First-principles data

HSE06 run on Nb₄B₇C (P6̄m2) (remark: doubtful: the cell and its end members may not have kept one structure) finished: NbB₂–NbC₂ mixing energy (P63/mmc endmembers as reference) = -2.160 meV/atom